Simulation summary

Crystal; Symmetry; System; Theory; Result
rhombohedral Ni3In2Sn3; R-3m, No. 166; -; DFT (LDA); formation energy from the elements 0.22 eV/atom
orthorhombic La3Pt2Ge2; Immm, No. 71; at the lattice parameters of La3Ni2Ge2; DFT-HSE06; near-Fermi-level density of states (DOS, window half-width ≈ 0.2 eV) 0.490 states/eV per atom